According to DFT-PBE, CoZn (space group P6/mmm, hexagonal) (without spin polarization) has an energy relative to the ferromagnetically initialized state of 172.0 meV per Co atom.
At the DFT-PBE level, Lu2CoIn3 (space group P6_3/mmc, hexagonal) (antiferromagnetic order between adjacent (0001) planes) (remark: doubtful: it includes the strain energy of another functional's geometry) shows an energy relative to the ferromagnetically initialized state of 0.64 meV per Co atom.
At the LAK level, Cs2CoSiO4 (space group Cmc2_1, orthorhombic) (without spin polarization) (remark: doubtful: it includes the strain energy of another functional's geometry) shows an energy relative to the ferromagnetically initialized state of 2677 meV per Co atom.
According to DFT-PBEsol, Hf2Co12P7 (space group P-6, hexagonal) (without spin polarization) has an energy relative to the ferromagnetically initialized state of 10.90 meV per Co atom.
According to PBEsol0, trirutile cobalt tantalate (without spin polarization) (remark: doubtful: it includes the strain energy of another functional's geometry) has an energy relative to the ferromagnetically initialized state of 2060 meV per Co atom.
At the PBE+D2 level, Co2OS (space group P-4m2, tetragonal) (antiferromagnetic order between adjacent (110) planes) (remark: doubtful: it includes the strain energy of another functional's geometry) shows an energy relative to the ferromagnetically initialized state of 14.40 meV per Co atom.
At the LDA (VWN) level, LaYCo4P4 (space group C2/m, monoclinic) (without spin polarization) (remark: doubtful: it includes the strain energy of another functional's geometry) shows an energy relative to the ferromagnetically initialized state of 23.40 meV per Co atom.
According to DFT-PBE, Co3Sn2S2 (space group R-3m, rhombohedral) (without spin polarization) has an energy relative to the ferromagnetically initialized state of 17.19 meV per Co atom.
According to DFT (LDA), CoAl (space group R-3m) (spins alternating (0001) planes) (remark: doubtful: it includes the strain energy of another functional's geometry) has an energy relative to the ferromagnetically initialized state of -1.29 meV per Co atom.
According to rSCAN, Cs3CoBr5 (space group I4/mcm, tetragonal) (antiferromagnetic order between adjacent (101) planes) (remark: doubtful: it includes the strain energy of another functional's geometry) has an energy relative to the ferromagnetically initialized state of 0.05 meV per Co atom.
At the DFT-PBEsol level, C15 HfCo2 (space group Fd-3m) (no spin) (remark: doubtful: it includes the strain energy of another functional's geometry) shows an energy relative to the ferromagnetically initialized state of 5.39 meV per Co atom.
At the LAK level, ordered Ta0.5Nb0.5Co2 (space group P-6m2, hexagonal) (without spin polarization) (remark: doubtful: it includes the strain energy of another functional's geometry) shows an energy relative to the ferromagnetically initialized state of 381.9 meV per Co atom.
At the DFT (LDA) level, ThCr2Si2-type BaCo2As2 (space group I4/mmm, tetragonal) (without spin polarization) (remark: doubtful: it includes the strain energy of another functional's geometry) shows an energy relative to the ferromagnetically initialized state of -10.13 meV per Co atom.
According to DFT-PBE, Co3Si (space group P6_3/mmc, hexagonal) (without spin polarization) (remark: doubtful: it includes the strain energy of another functional's geometry) has an energy relative to the ferromagnetically initialized state of 10.40 meV per Co atom.
At the PBE+U level, LiCoF4 (space group P2_1/c, monoclinic) (without spin polarization) (remark: doubtful: it includes the strain energy of another functional's geometry) shows an energy relative to the ferromagnetically initialized state of 560.4 meV per Co atom.
According to DFT-PBEsol, Co2ZnO3 (space group C2/m, monoclinic) (antiferromagnetic order between adjacent (010) planes) (remark: doubtful: it includes the strain energy of another functional's geometry) has an energy relative to the ferromagnetically initialized state of 97.41 meV per Co atom.